When ZrTiSi2Te2 [P4mm] is calculated with DFT-r2SCAN (remark: doubtful: it relaxed to a cell whose proportions differ from the given one's by over 8%), the elastic constant C33 is 27.48 GPa, the elastic constant C44 is 16.08 GPa, the Poisson's ratio (Hill average) is 0.183, the longitudinal speed of sound in a polycrystal is 3.906 km/s, the transverse speed of sound in a polycrystal is 2.433 km/s and the elastic Debye temperature is 284.5 K. When a substitutional Mo impurity at the Zr site (16-fold site) in Zr2CoGa intermetallic [P2_1/m] (1 of 16 replaced) is calculated with DFT-PBEsol (remark: doubtful: the average over energy may be far from the value at the Fermi level itself, and can even change the other way), the density of states within about 0.4 eV of the Fermi level is 0.854 states/eV per atom. When a (100) slab of La3Pd intermetallic [Pnma] (t_film = 3.6 Å) is calculated with r²SCAN+SOC, the density of states within about 0.2 eV of the Fermi level is 2.104 states/eV per atom. We ran PET-OMat-S (machine-learned potential) on ordered Cd0.5Hg0.5As2 [F222] and found that its volume is 27.1 Å³ per atom. When the (10-10) surface of La2RuIr3 [P63/mmc] (14.1 Å film) is calculated with BLYP, the calculated band gap is 0.00 eV. We ran DFT-HSE06 on CoNi6Ge (cobalt nickel germanide) [Amm2] (large pair separation) and found that its largest spin moment on one atom is 2.243 μB. When a (001) slab of YNi4Sn6 intermetallic [I-42m] (t_film = 4.6 Å) is calculated with DFT-r2SCAN, the mean distance to the nearest neighbour is 2.635 Å, the distance between the film's outermost nuclei is 4.047 Å and the shortest distance between two atoms is 2.571 Å. When ordered Ir2Te2.25S0.75 [P1] is calculated with r²SCAN-L (remark: doubtful: it includes the strain energy of another functional's geometry), the energy of mixing from Ir2S3 and Ir2Te3 in the Pbcn structure is 84.53 meV/atom. When a substitutional Ge impurity at the Si site in ordered Sn0.5Si0.5O2 [Cmmm] (1 of 4 replaced) is calculated with evGW0@r²SCAN, the calculated widest gap near the Fermi level is 4.431 eV and the calculated gap between filled and empty levels is 4.431 eV. We ran DFT-PBEsol on SrPd2In [R-3m] (remark: without LO-TO splitting) and found that its top optical phonon is 191 cm⁻¹. We ran MEAM (force field) on Pt5Cu4 [I4/mmm] and found that its shear modulus (Hill average) is 47.57 GPa, its Young's modulus (Hill average) is 132.3 GPa, its elastic constant C11 is 292.5 GPa, its elastic constant C12 is 157.6 GPa, its elastic constant C13 is 177.0 GPa and its elastic constant C33 is 216.3 GPa. We ran DFT-HSE06 on BaSrCo3O5 (barium strontium cobalt oxide) [Imm2] and found that its net moment is 0.70 μB per atom. When Sc2PtSn intermetallic [P2_1/m] is calculated with DFT-r2SCAN, the lattice constant a is 5.721 Å, the lattice constant b is 4.414 Å, the lattice constant c is 7.116 Å, the density is 8.056 g/cm³, the mean distance to the nearest neighbour is 2.806 Å and the β of the conventional cell is 112.2 °. We ran DFT-PBEsol on Bi substituting for Se (site 1 of 4) in Zn3Al2Se6 [R3] (1 in 24) and found that its calculated widest gap near the Fermi level is 1.215 eV and its calculated gap between filled and empty levels is 0.000 eV. When a (10-10) slab of GaBiTe2 (gallium bismuth telluride) [R-3m] (t_film = 7.6 Å) is calculated with HISS, the ionization potential is 4.99 eV. We ran DFT-PBEsol on Sb substituting for Zr in AlB2-type ZrB2 [P6/mmm] (4.17% Sb) and found that its density of states within about 0.4 eV of the Fermi level is 0.122 states/eV per atom. When the (110) surface of TiAuAl [I4mm] (4.1 Å film) is calculated with DFT-r2SCAN, the work function is 4.45 eV. When Ti2AlN (titanium aluminum nitride) [P6_3/mmc] is calculated with r²SCAN+SOC, the density of states within about 0.4 eV of the Fermi level is 0.426 states/eV per atom. We ran DFT-PBEsol on a neutral S vacancy in InAlS2 [I4/mcm] (32-atom cell, from the pure elements) and found that its defect formation energy is 3.20 eV. When the (100) surface of InGa4Sb5 [Imm2] (4.4 Å film) is calculated with DFT-PBEsol, the surface energy is 0.45 J/m². We ran DFT-PBEsol on Co2PtNi intermetallic [P4/mmm] and found that its density of states within about 0.4 eV of the Fermi level is 1.145 states/eV per atom, its spin polarisation near the Fermi level is -59.15 % and its largest spin moment on one atom is 1.805 μB. When C substituting for N in LaIrSiN [P4/nmm] (1 in 8) is calculated with DFT-PBEsol, the substitution energy is 2.59 eV. We ran rev-vdW-DF2 on a neutral Te-on-S antisite in La8AsTe4S3 [R-3m] (32-atom cell) and found that its density of states within about 0.4 eV of the Fermi level is 0.435 states/eV per atom. We ran r²SCAN+D3(BJ) on a substitutional Ca impurity at the Mg site (site 2 of 2) in MgSe (magnesium selenide) [Pmmn] (1 of 24 replaced) and found that its calculated widest gap near the Fermi level is 3.219 eV and its calculated gap between filled and empty levels is 3.219 eV. In experiments on undoped MgSe (zinc blende, F-43m), the band gap is 4.05 eV (300 K).